First-principles data

* Si-O bond-breaking step in the acid hydrolysis of borosilicate glass by aqueous H$_{3}$O⁺ (cluster model SiF$_{3}$-OB(OH)$_{2}$), 3 further explicit waters, etchant at 1 mol/L, associative path: ωB97M-V/SMD//B3LYP-D4 (remark: this method missed its lab check; probably too high, as the hydronium must stay beside the bond) Gibbs free energy of the reactant complex relative to the separated reactants at 25 °C 35.6 kJ/mol, relative Gibbs energy of intermediate 1 (adduct, 25 °C, separated reactants = 0) 39.1 kJ/mol, free energy of the second transition state (formation of the Si–O bond) relative to the isolated reactants at 25 °C 65.4 kJ/mol, ΔG of the second intermediate vs. separated reactants (adduct, 25 °C) 49.0 kJ/mol, Gibbs energy of the third reaction intermediate (adduct) minus the summed Gibbs energies of the individual reactants at 25 °C 49.4 kJ/mol, G(TS4) − G(separated reactants) for Si–O cleavage with H transfer at 25 °C 61.1 kJ/mol
* H$_{2}$PO$_{4}$⁻ attack on an In(OH)$_{2}$(H$_{2}$O)-OIn(OH)$_{2}$(H$_{2}$O) cluster representing In$_{2}$O$_{3}$ with In–O bond rupture in aqueous medium, 3 further explicit waters, etchant at 1 mol/L, a path on which the metal first binds the new group: PBE0-D3(BJ)/SMD//B3LYP-D4 (remark: this method missed its lab check; includes the metal's uptake of water; the metal may hold too few waters; forms with a further bridge, which can be much lower, were left out) Gibbs free energy of the reactant complex relative to the separated reactants at 25 °C -44.9 kJ/mol, ΔG‡(TS1) vs. separated reactants (In–O formation, 25 °C) -32.3 kJ/mol, ΔG for forming the first intermediate, with the bond unbroken and a new non-water ligand on the metal, from the separate reactants at 25 °C -82.0 kJ/mol, G$_{rel}$ of the second TS (H transfer and In–O bond formation, 25 °C, zero at the isolated reactants) -78.3 kJ/mol, relative free energy of the bond-intact second intermediate bearing a new non-aqua ligand on the metal (25 °C, sum of isolated reactants set to zero) -80.8 kJ/mol, G(TS3, In-O breaking) − ΣG(isolated reactants) at 25 °C -38.7 kJ/mol
* aqueous-phase silicon–nitrogen bond hydrolysis assisted by HF in silicon nitride modeled as the SiF$_{3}$-NHSiH$_{3}$ cluster, 3 further explicit waters, etchant at 1 mol/L, associative path: PBE0-D3(BJ)/SMD//B3LYP-D4 (remark: this method missed its lab check) Gibbs free energy of the reactant complex relative to the separated reactants at 25 °C 27.5 kJ/mol, relative Gibbs energy of intermediate 1 (adduct, 25 °C, separated reactants = 0) 23.4 kJ/mol, free energy of the second transition state (4 hydrogen transfers) with respect to the isolated reactants at 25 °C 23.1 kJ/mol, ΔG of the second intermediate vs. separated reactants (adduct, 25 °C) -7.3 kJ/mol, relative free energy of the product complex (PC) at 25 °C, with the sum of the isolated reactants set to zero -33.0 kJ/mol
* the aqueous oxidation of the Si-H bond of Si(SiH3)3-H (a cluster model of silicon) by peracetic acid, 3 further explicit waters, etchant at 1 mol/L, one-step oxidation: DLPNO-CCSD(T)/CBS//B3LYP-D4 plus ωB97M-V/SMD solvation (remark: this method missed its lab check) Gibbs free energy of the reactant complex relative to the separated reactants at 25 °C 26.2 kJ/mol, free energy of activation relative to isolated reactants at 25 °C for silicon–oxygen and hydrogen–oxygen bond formation with silicon–hydrogen and oxygen–oxygen bond cleavage and transfer of 2 H 123.4 kJ/mol, relative free energy of the product complex (PC) at 25 °C, with the sum of the isolated reactants set to zero -386.1 kJ/mol
* wet-chemical oxidation of the silicon–germanium bond in Si(OH)$_{3}$–GeH$_{3}$ (SiGe cluster model) by aqueous peracetic acid, 3 further explicit waters, etchant at 1 mol/L, multistep oxidation: LC-ωPBE-D3(BJ)/SMD//B3LYP-D4 (remark: this method missed its lab check) Gibbs free energy of the reactant complex relative to the separated reactants at 25 °C 21.6 kJ/mol, G(TS1) − G(separated reactants) for Si–O bond formation with H transfer at 25 °C 89.2 kJ/mol, relative Gibbs energy of intermediate 1 (adduct, 25 °C, separated reactants = 0) 70.1 kJ/mol, ΔG of the second intermediate vs. separated reactants (adduct, 25 °C) 49.4 kJ/mol, Gibbs energy of the third transition state relative to the separated reactants (Ge-O forms, Si-Ge breaks, O-O breaks and H transfer, 25 °C) 91.7 kJ/mol, relative free energy of the product complex (PC) at 25 °C, with the sum of the isolated reactants set to zero -460.2 kJ/mol
* Si–C bond scission in SiF$_{3}$-CH$_{3}$, a molecular model of low-k organosilicate glass, via acidic hydrolysis with H$_{3}$O⁺ in water, 4 further explicit waters, etchant at 1 mol/L, associative path: ωB97M-V/C-PCM//B3LYP-D4 (remark: this method missed its lab check; probably too high, as the hydronium must stay beside the bond) Gibbs free energy of the reactant complex relative to the separated reactants at 25 °C 36.9 kJ/mol, G(TS1) − G(separated reactants) for Si–O bond formation with H transfer at 25 °C 96.8 kJ/mol, ΔG of the adduct intermediate with respect to the separate reactants at 25 °C 95.7 kJ/mol, Gibbs energy of the second transition state relative to the separated reactants (Si-O forms, Si-C breaks and H transfer, 25 °C) 183.5 kJ/mol, relative free energy of the product complex (PC) at 25 °C, with the sum of the isolated reactants set to zero -31.4 kJ/mol
* peracetic acid-mediated oxidation of the Ge–H bond of Ge(SiH$_{3}$)F$_{2}$-H (a molecular model of SiGe) in water, 3 further explicit waters, etchant at 1 mol/L, multistep oxidation: ωB97M-V/SMD//B3LYP-D4 (remark: this method missed its lab check) Gibbs free energy of the reactant complex relative to the separated reactants at 25 °C 20.4 kJ/mol, ΔG of the adduct intermediate with respect to the separate reactants at 25 °C 37.9 kJ/mol, relative free energy of the product complex (PC) at 25 °C, with the sum of the isolated reactants set to zero -368.1 kJ/mol
* HF attack on Ga(OH)$_{2}$(H$_{2}$O)–OSn(OH)$_{3}$ with rupture of the Ga–O bond in aqueous solution (molecular model of indium, gallium, zinc or tin oxides such as IGZO or ITO), 3 further explicit waters, etchant at 1 mol/L, a path on which the metal first binds the new group: ωB97M-V/C-PCM//B3LYP-D4 (remark: this method missed its lab check; includes the metal's uptake of water; the metal may hold too few waters; forms with a further bridge, which can be much lower, were left out) Gibbs free energy of the reactant complex relative to the separated reactants at 25 °C -31.3 kJ/mol, G(TS1) − G(separated reactants) for Ga–F bond formation with H transfer at 25 °C -10.4 kJ/mol, intermediate free energy referenced to the free reactants (bond not yet broken, entering group other than water bonded to the metal, 25 °C) -88.6 kJ/mol, Gibbs free energy of TS2 (Ga–O bond cleavage) relative to the separated reactants at 25 °C -46.0 kJ/mol, relative free energy of the product complex (PC) at 25 °C, with the sum of the isolated reactants set to zero -46.8 kJ/mol
* the aqueous cleavage of the Si-O bond of Si(OH)3-OSiH3 (a cluster model of SiO2) by HF, 3 further explicit waters, etchant at 1 mol/L, associative path: ωB97M-V/SMD//B3LYP-D4 (remark: this method missed its lab check) Gibbs free energy of the reactant complex relative to the separated reactants at 25 °C 18.7 kJ/mol, ΔG‡(TS1) relative to separated reactants (Si–F formation + 2 H transfers, 25 °C) 56.7 kJ/mol, relative Gibbs energy of intermediate 1 (adduct, 25 °C, separated reactants = 0) 36.4 kJ/mol, ΔG of the second intermediate vs. separated reactants (adduct, 25 °C) 40.4 kJ/mol, relative free energy of the product complex (PC) at 25 °C, with the sum of the isolated reactants set to zero 11.7 kJ/mol
* aqueous cleavage of the Si-O bond of Si(OH)2-O in the ring Si(OH)2O(SiH2O)2 (a cluster model of strained SiO2) by F⁻, 3 further explicit waters, etchant at 1 mol/L, associative path: r²SCAN-D4/SMD//B3LYP-D4 (remark: this method missed its lab check) Gibbs free energy of the reactant complex relative to the separated reactants at 25 °C 5.0 kJ/mol, ΔG‡(TS1) vs. separated reactants (Si–F formation, 25 °C) 30.8 kJ/mol, ΔG of the adduct intermediate with respect to the separate reactants at 25 °C 15.6 kJ/mol, Gibbs free energy of TS2 (Si–O bond cleavage) relative to the separated reactants at 25 °C 35.5 kJ/mol, relative free energy of the product complex (PC) at 25 °C, with the sum of the isolated reactants set to zero 1.6 kJ/mol
* aqueous cleavage of the In-O bond of In(OH)2(H2O)-OGa(OH)2(H2O) (a cluster model of an oxide of In, Ga, Zn or Sn, such as IGZO or ITO) by H3PO4, 3 further explicit waters, etchant at 1 mol/L, a path on which the metal first binds the new group: LC-ωPBE-D3(BJ)/SMD//B3LYP-D4 (remark: this method missed its lab check; includes the metal's uptake of water; the metal may hold too few waters; forms with a further bridge, which can be much lower, were left out) Gibbs free energy of the reactant complex relative to the separated reactants at 25 °C -81.3 kJ/mol, ΔG‡(TS1) vs. separated reactants (In–O formation, 25 °C) -47.5 kJ/mol, ΔG for forming the first intermediate, with the bond unbroken and a new non-water ligand on the metal, from the separate reactants at 25 °C -65.8 kJ/mol, free energy of the second transition state (2 hydrogen transfers) with respect to the isolated reactants at 25 °C -64.6 kJ/mol, relative free energy of the bond-intact second intermediate bearing a new non-aqua ligand on the metal (25 °C, sum of isolated reactants set to zero) -92.7 kJ/mol, G(TS3, In-O breaking) − ΣG(isolated reactants) at 25 °C -48.0 kJ/mol
* aqueous cleavage of the Sn-O bond of Sn(OH)3-OGa(OH)2(H2O) (a cluster model of an oxide of In, Ga, Zn or Sn, such as IGZO or ITO) by HF with H3O⁺, 3 further explicit waters, etchant at 1 mol/L, its parts already together, a path on which the metal first binds the new group: ωB97M-V/C-PCM//B3LYP-D4 (remark: this method missed its lab check; includes the metal's uptake of water; the metal may hold too few waters; forms with a further bridge, which can be much lower, were left out) Gibbs free energy of the reactant complex relative to the separated reactants at 25 °C -85.4 kJ/mol, ΔG‡(TS1) vs. separated reactants (Sn–F formation, 25 °C) -59.6 kJ/mol, ΔG for forming the first intermediate, with the bond unbroken and a new non-water ligand on the metal, from the separate reactants at 25 °C -132.9 kJ/mol, relative free energy of the bond-intact second intermediate bearing a new non-aqua ligand on the metal (25 °C, sum of isolated reactants set to zero) -63.8 kJ/mol, G(TS3, Sn-O breaking) − ΣG(isolated reactants) at 25 °C -61.3 kJ/mol, relative free energy of the product complex (PC) at 25 °C, with the sum of the isolated reactants set to zero -124.6 kJ/mol
* breaking of the P–O linkage by HF in water for phosphosilicate glass modeled as the PO(OH)$_{2}$-OSi(OH)$_{3}$ cluster, 3 further explicit waters, etchant at 1 mol/L, associative path: ωB97M-V/SMD//B3LYP-D4 (remark: this method missed its lab check) Gibbs free energy of the reactant complex relative to the separated reactants at 25 °C -1.4 kJ/mol, G(TS1) − G(separated reactants) for P–F bond formation with H transfer at 25 °C 74.3 kJ/mol, ΔG of the adduct intermediate with respect to the separate reactants at 25 °C 55.6 kJ/mol, ΔG‡ of TS2 (P–O scission with 2 H transfers, 25 °C) measured from the separated reactants 104.6 kJ/mol, relative free energy of the product complex (PC) at 25 °C, with the sum of the isolated reactants set to zero 4.8 kJ/mol
* Si–O bond-breaking reaction in the etching of SiGe oxide by aqueous HF with H$_{3}$O⁺, modeled by the Si(OH)$_{3}$-OGe(OH)$_{3}$ cluster, 3 further explicit waters, etchant at 1 mol/L, its parts already together, associative path: ωB97M-V/C-PCM//B3LYP-D4 (remark: this method missed its lab check) Gibbs free energy of the reactant complex relative to the separated reactants at 25 °C 20.9 kJ/mol, G(TS1) − G(separated reactants) for Si–F bond formation with H transfer at 25 °C 67.1 kJ/mol, relative Gibbs energy of intermediate 1 (adduct, 25 °C, separated reactants = 0) 35.5 kJ/mol, ΔG of the second intermediate vs. separated reactants (adduct, 25 °C) 16.0 kJ/mol, G(TS3, Si-O breaking) − ΣG(isolated reactants) at 25 °C 29.8 kJ/mol, relative free energy of the product complex (PC) at 25 °C, with the sum of the isolated reactants set to zero 5.8 kJ/mol
* Si–Ge bond cleavage in SiH(GeH$_{3}$)(SiH$_{3}$)-GeH$_{3}$ (a cluster model of SiGe) by F⁻ in aqueous solution, 3 further explicit waters, etchant at 1 mol/L, associative path: PBE0-D3(BJ)/SMD//B3LYP-D4 (remark: this method missed its lab check) Gibbs free energy of the reactant complex relative to the separated reactants at 25 °C 35.4 kJ/mol, ΔG‡(TS1) vs. separated reactants (Si–F formation, 25 °C) 63.6 kJ/mol, relative Gibbs energy of intermediate 1 (adduct, 25 °C, separated reactants = 0) 57.5 kJ/mol, ΔG of the second intermediate vs. separated reactants (bond broken, new group bound to the center, 25 °C) 82.9 kJ/mol, G$_{rel}$ of TS3 (Si–O formation + H transfer, 25 °C, zero at isolated reactants) 104.7 kJ/mol, relative free energy of the product complex (PC) at 25 °C, with the sum of the isolated reactants set to zero 15.4 kJ/mol
* the aqueous cleavage of the Si-O bond of Si(OSiH3)2F-OSiH3 (a cluster model of SiO2) by water (helped by F⁻), 3 further explicit waters, etchant at 1 mol/L, associative path: r²SCAN-D4/SMD//B3LYP-D4 (remark: this method missed its lab check) Gibbs free energy of the reactant complex relative to the separated reactants at 25 °C 17.0 kJ/mol, ΔG‡(TS1) vs. separated reactants (Si–O formation, 25 °C) 44.2 kJ/mol, relative Gibbs energy of intermediate 1 (adduct, 25 °C, separated reactants = 0) 29.3 kJ/mol, free energy of the second transition state (2 hydrogen transfers) with respect to the isolated reactants at 25 °C 33.7 kJ/mol, ΔG of the second intermediate vs. separated reactants (adduct, 25 °C) 29.3 kJ/mol, TS3 free energy vs. free reactants (H transfer with Si-O bond rupture, 25 °C) 40.6 kJ/mol
* aqueous cleavage of the Si-O bond of Si(OH)2-O in the ring Si(OH)2O(Si(OH)2O)3 (a cluster model of SiO2) by acid hydrolysis with H3O⁺, 3 further explicit waters, etchant at 1 mol/L, associative path: ωB97M-V/SMD//B3LYP-D4 (remark: this method missed its lab check; probably too high, as the hydronium must stay beside the bond) Gibbs free energy of the reactant complex relative to the separated reactants at 25 °C 17.4 kJ/mol, relative Gibbs energy of intermediate 1 (adduct, 25 °C, separated reactants = 0) 71.0 kJ/mol, ΔG of the second intermediate vs. separated reactants (adduct, 25 °C) 79.5 kJ/mol, TS3 free energy vs. free reactants (H transfer with Si-O bond rupture, 25 °C) 83.0 kJ/mol, relative free energy of the product complex (PC) at 25 °C, with the sum of the isolated reactants set to zero 40.6 kJ/mol
* HF$_{2}$⁻ attack in aqueous solution that breaks the Si–Si bond of SiF$_{2}$-Si on a (100)-type edge of a ten-atom silicon cage passivated with hydrogen, 3 further explicit waters, etchant at 1 mol/L, associative path: PBE0-D3(BJ)/SMD//B3LYP-D4 (remark: this method missed its lab check) Gibbs free energy of the reactant complex relative to the separated reactants at 25 °C 35.2 kJ/mol, ΔG‡(TS1) vs. separated reactants (Si–F formation, 25 °C) 38.3 kJ/mol, relative Gibbs energy of intermediate 1 (adduct, 25 °C, separated reactants = 0) 10.7 kJ/mol, ΔG of the second intermediate vs. separated reactants (bond broken, new group bound to the center, 25 °C) 45.2 kJ/mol, TS3 free energy referenced to the free reactants (H transfer, 25 °C) 46.8 kJ/mol, relative free energy of the product complex (PC) at 25 °C, with the sum of the isolated reactants set to zero -91.5 kJ/mol
* aqueous-phase Ge–O bond scission in the GeO$_{2}$ cluster model Ge(OH)$_{3}$-OGe(OH)$_{3}$ by CH3COOH, 3 further explicit waters, etchant at 1 mol/L, associative path: PBE0-D3(BJ)/SMD//B3LYP-D4 (remark: this method missed its lab check) Gibbs free energy of the reactant complex relative to the separated reactants at 25 °C 5.1 kJ/mol, ΔG‡(TS1) vs. separated reactants (Ge–O formation, 25 °C) 39.0 kJ/mol, relative Gibbs energy of intermediate 1 (adduct, 25 °C, separated reactants = 0) 26.5 kJ/mol, relative Gibbs energy of TS2 (hydrogen transfer, 25 °C, separated reactants as zero) 30.3 kJ/mol, ΔG of the second intermediate vs. separated reactants (adduct, 25 °C) 32.1 kJ/mol, G(TS3, Ge-O breaking) − ΣG(isolated reactants) at 25 °C 42.9 kJ/mol
* H$_{3}$PO$_{4}$-induced splitting of the Si–N bond in a water-solvated silicon nitride cluster (Si(OH)$_{3}$-NH$_{2}$), 2 further explicit waters, etchant at 1 mol/L, associative path: ωB97M-V/SMD//B3LYP-D4 (remark: this method missed its lab check) Gibbs free energy of the reactant complex relative to the separated reactants at 25 °C -11.7 kJ/mol, ΔG‡(TS1) vs. separated reactants (Si–O formation, 25 °C) -3.4 kJ/mol, ΔG of the adduct intermediate with respect to the separate reactants at 25 °C -39.2 kJ/mol, Gibbs free energy of TS2 (Si–N bond cleavage) relative to the separated reactants at 25 °C -10.1 kJ/mol, relative free energy of the product complex (PC) at 25 °C, with the sum of the isolated reactants set to zero -70.1 kJ/mol
* the aqueous cleavage of the Si-O bond of Si(OCH3)2(CH=CH2)-OCH3 by acid hydrolysis with H3O⁺, 3 further explicit waters, etchant at 1 mol/L, associative path: PBE0-D3(BJ)/SMD//B3LYP-D4 (remark: this method missed its lab check; probably too high, as the hydronium must stay beside the bond) Gibbs free energy of the reactant complex relative to the separated reactants at 25 °C 14.9 kJ/mol, G(TS1) − G(separated reactants) for Si–O bond formation with H transfer at 25 °C 82.8 kJ/mol, ΔG of the adduct intermediate with respect to the separate reactants at 25 °C 69.2 kJ/mol, free energy of the second transition state (Si–O bond breaking and hydrogen transfer) with respect to the isolated reactants at 25 °C 69.5 kJ/mol, relative free energy of the product complex (PC) at 25 °C, with the sum of the isolated reactants set to zero 11.5 kJ/mol
* cleavage of the In–N bond by HBr in water for the In(OH)$_{2}$(H$_{2}$O)-NH$_{2}$ cluster model of InN, 3 further explicit waters, etchant at 1 mol/L, its parts already together, a path on which the metal first binds the new group: ωB97M-V/C-PCM//B3LYP-D4 (remark: this method missed its lab check; includes the metal's uptake of water; the metal may hold too few waters) Gibbs free energy of the reactant complex relative to the separated reactants at 25 °C -63.2 kJ/mol, ΔG‡(TS1) vs. separated reactants (In–Br formation, 25 °C) -69.7 kJ/mol, intermediate free energy referenced to the free reactants (bond not yet broken, entering group other than water bonded to the metal, 25 °C) -92.1 kJ/mol, Gibbs free energy of TS2 (In–N bond cleavage) relative to the separated reactants at 25 °C -51.3 kJ/mol, relative free energy of the product complex (PC) at 25 °C, with the sum of the isolated reactants set to zero -69.2 kJ/mol
* cleavage of the Ga–P bond by HF in water for the Ga(OH)$_{2}$(H$_{2}$O)-PH$_{2}$ cluster model of GaP, 1 further explicit water, etchant at 1 mol/L, a path on which the metal first binds the new group: PBE0-D3(BJ)/SMD//B3LYP-D4 (remark: this method missed its lab check; includes the metal's uptake of water; the metal may hold too few waters) Gibbs free energy of the reactant complex relative to the separated reactants at 25 °C -14.0 kJ/mol, ΔG‡(TS1) relative to separated reactants (Ga–F formation + 2 H transfers, 25 °C) 25.0 kJ/mol, ΔG for forming the first intermediate, with the bond unbroken and a new non-water ligand on the metal, from the separate reactants at 25 °C -30.5 kJ/mol, free energy of the second transition state (3 hydrogen transfers) with respect to the isolated reactants at 25 °C 27.3 kJ/mol, relative free energy of the bond-intact second intermediate bearing a new non-aqua ligand on the metal (25 °C, sum of isolated reactants set to zero) -3.1 kJ/mol, relative free energy of the product complex (PC) at 25 °C, with the sum of the isolated reactants set to zero -15.0 kJ/mol
* Si–H oxidation in SiH(SiH$_{3}$)$_{2}$–H (Si cluster model) by H$_{2}$SO$_{5}$(aq), 3 further explicit waters, etchant at 1 mol/L, its parts already together, one-step oxidation: LC-ωPBE-D3(BJ)/SMD//B3LYP-D4 (remark: this method missed its lab check) Gibbs free energy of the reactant complex relative to the separated reactants at 25 °C 30.6 kJ/mol, Gibbs energy of the transition state relative to the separated reactants (Si-O forms, H-O forms, Si-H breaks, O-O breaks and H transfer, 25 °C) 163.7 kJ/mol, relative free energy of the product complex (PC) at 25 °C, with the sum of the isolated reactants set to zero -404.1 kJ/mol
* aqueous cleavage of the Si-O bond of Si(OH)3-OAs(OH)2 (a cluster model of arsenic-doped oxide) by water, 3 further explicit waters, in pure water, associative path: ωB97M-V/SMD//B3LYP-D4 (remark: this method missed its lab check) Gibbs free energy of the reactant complex relative to the separated reactants at 25 °C 4.4 kJ/mol, ΔG‡(TS1) vs. separated reactants (Si–O formation, 25 °C) 51.6 kJ/mol, relative Gibbs energy of intermediate 1 (adduct, 25 °C, separated reactants = 0) 49.7 kJ/mol, ΔG of the second intermediate vs. separated reactants (adduct, 25 °C) 79.5 kJ/mol, TS3 free energy vs. free reactants (H transfer with Si-O bond rupture, 25 °C) 80.5 kJ/mol, relative free energy of the product complex (PC) at 25 °C, with the sum of the isolated reactants set to zero 13.6 kJ/mol
* the aqueous cleavage of the Si-Ge bond of Si(GeH3)F2-GeH3 (a cluster model of SiGe) by OH⁻, 3 further explicit waters, etchant at 1 mol/L, associative path: ωB97M-V/C-PCM//B3LYP-D4 (remark: this method missed its lab check) Gibbs free energy of the reactant complex relative to the separated reactants at 25 °C 39.1 kJ/mol, relative Gibbs energy of intermediate 1 (adduct, 25 °C, separated reactants = 0) -63.1 kJ/mol, Gibbs free energy of TS2 (Si–Ge bond cleavage) relative to the separated reactants at 25 °C -41.6 kJ/mol, ΔG of the second intermediate vs. separated reactants (bond broken, new group bound to the center, 25 °C) -51.4 kJ/mol, TS3 free energy referenced to the free reactants (H transfer, 25 °C) -51.4 kJ/mol, relative free energy of the product complex (PC) at 25 °C, with the sum of the isolated reactants set to zero -157.8 kJ/mol
* NH$_{3}$-induced splitting of the Si–N bond in a water-solvated silicon nitride cluster (Si(NH$_{2}$)$_{2}$F-NHSiH$_{3}$), 3 further explicit waters, etchant at 1 mol/L, associative path: DLPNO-CCSD(T)/CBS//B3LYP-D4 plus ωB97M-V/SMD solvation (remark: this method missed its lab check) Gibbs free energy of the reactant complex relative to the separated reactants at 25 °C 32.9 kJ/mol, relative Gibbs energy of intermediate 1 (adduct, 25 °C, separated reactants = 0) 33.4 kJ/mol, relative Gibbs energy of TS2 (hydrogen transfer, 25 °C, separated reactants as zero) 34.2 kJ/mol, ΔG of the second intermediate vs. separated reactants (adduct, 25 °C) -13.2 kJ/mol, Gibbs energy of the third activated complex (Si-N bond forming) minus the summed Gibbs energies of the individual reactants at 25 °C 53.8 kJ/mol, Gibbs energy of the third reaction intermediate (adduct) minus the summed Gibbs energies of the individual reactants at 25 °C 38.1 kJ/mol
* oxidation of Si(OH)$_{3}$-SiH$_{3}$ (a cluster analogue of silicon) at its Si-Si linkage by H$_{2}$O$_{2}$ plus HF in aqueous media, 3 further explicit waters, etchant at 1 mol/L, its parts already together, multistep oxidation: LC-ωPBE-D3(BJ)/SMD//B3LYP-D4 (remark: this method missed its lab check) Gibbs free energy of the reactant complex relative to the separated reactants at 25 °C 16.6 kJ/mol, G(TS1) − G(separated reactants) for Si–O bond formation with H transfer at 25 °C 68.9 kJ/mol, ΔG of the adduct intermediate with respect to the separate reactants at 25 °C 69.2 kJ/mol, G(TS2) − G(separated reactants) at 25 °C (TS2: Si–O formation, Si–Si and O–O cleavage, 2 H transfers) 118.4 kJ/mol, relative free energy of the product complex (PC) at 25 °C, with the sum of the isolated reactants set to zero -529.4 kJ/mol
* aqueous-phase hydrolysis of the Si-O linkage by water in the Si(OH)$_{3}$-OSi(OH)$_{3}$ cluster representing SiO$_{2}$, no further explicit waters, etchant at 1 mol/L, associative path: ωB97M-V/SMD//B3LYP-D4 (remark: this method missed its lab check) Gibbs free energy of the reactant complex relative to the separated reactants at 25 °C 2.9 kJ/mol, ΔG‡(TS1) vs. separated reactants (Si–O formation, 25 °C) 95.9 kJ/mol, ΔG of the adduct intermediate with respect to the separate reactants at 25 °C 91.1 kJ/mol, free energy of the second transition state (Si–O bond breaking and hydrogen transfer) with respect to the isolated reactants at 25 °C 135.2 kJ/mol, relative free energy of the product complex (PC) at 25 °C, with the sum of the isolated reactants set to zero 25.1 kJ/mol
* aqueous-phase scission of the Si-C linkage by HF in the SiF$_{3}$-CH$_{3}$ cluster representing a low-κ SiCOH dielectric, 4 further explicit waters, etchant at 1 mol/L, associative path: PBE0-D3(BJ)/SMD//B3LYP-D4 (remark: this method missed its lab check) Gibbs free energy of the reactant complex relative to the separated reactants at 25 °C 32.4 kJ/mol, G(TS1) − G(separated reactants) for Si–F bond formation with H transfer at 25 °C 44.2 kJ/mol, ΔG of the adduct intermediate with respect to the separate reactants at 25 °C 25.7 kJ/mol, Gibbs energy of the second transition state relative to the separated reactants (Si-O forms, Si-C breaks and 2 H transfers, 25 °C) 141.3 kJ/mol, relative free energy of the product complex (PC) at 25 °C, with the sum of the isolated reactants set to zero -69.5 kJ/mol
* aqueous cleavage of the Sn-O bond of Sn(OH)3-OGa(OH)2(H2O) (a cluster model of an oxide of In, Ga, Zn or Sn, such as IGZO or ITO) by F⁻, 3 further explicit waters, etchant at 1 mol/L, a path on which the metal first binds the new group: LC-ωPBE-D3(BJ)/SMD//B3LYP-D4 (remark: this method missed its lab check; includes the metal's uptake of water; the metal may hold too few waters; forms with a further bridge, which can be much lower, were left out) Gibbs free energy of the reactant complex relative to the separated reactants at 25 °C -57.3 kJ/mol, G(TS1) − G(separated reactants) for Sn–F bond formation with H transfer at 25 °C -20.8 kJ/mol, intermediate free energy referenced to the free reactants (bond not yet broken, entering group other than water bonded to the metal, 25 °C) -74.5 kJ/mol, Gibbs free energy of TS2 (Sn–O bond cleavage) relative to the separated reactants at 25 °C -27.3 kJ/mol, relative free energy of the product complex (PC) at 25 °C, with the sum of the isolated reactants set to zero -59.9 kJ/mol
* the aqueous cleavage of the Si-Cl bond of SiCl3-Cl by water (helped by HF), 3 further explicit waters, etchant at 1 mol/L, associative path: ωB97M-V/SMD//B3LYP-D4 (remark: this method missed its lab check) Gibbs free energy of the reactant complex relative to the separated reactants at 25 °C 36.1 kJ/mol, G(TS1) − G(separated reactants) for Si–F bond formation with H transfer at 25 °C 54.2 kJ/mol, relative Gibbs energy of intermediate 1 (adduct, 25 °C, separated reactants = 0) -0.5 kJ/mol, free energy of the second transition state (formation of the Si–O bond) relative to the isolated reactants at 25 °C 16.9 kJ/mol, ΔG of the second intermediate vs. separated reactants (adduct, 25 °C) -4.7 kJ/mol, ΔG‡(TS3) relative to separated reactants (Si–F scission + 2 H transfers, 25 °C) 52.8 kJ/mol